DFT results

Bi2In3S7 in Cmc21 | r2SCAN+rVV10 | net magnetic moment: 0.00 μB per atom
Ba3InRu2O9 in P63/mmc | r²SCAN | net magnetic moment: 0.00 μB per atom
Sr2ZnS3 in Pnma | r2SCAN+rVV10 | net magnetic moment: 0.00 μB per atom
TaNb4Se2S2 in C2/m | r²SCAN | net magnetic moment: 0.00 μB per atom
stannite Cu2HgSiTe4 | HSE | net magnetic moment: 0.00 μB per atom
Y2Te4O11 in C2/c | PBE0 | net magnetic moment: 0.00 μB per atom
Y4SiSe3 in I4/mmm | r²SCAN | net magnetic moment: 0.00 μB per atom
Y4HgTe3 in Cmmm | r2SCAN+rVV10 | net magnetic moment: 0.00 μB per atom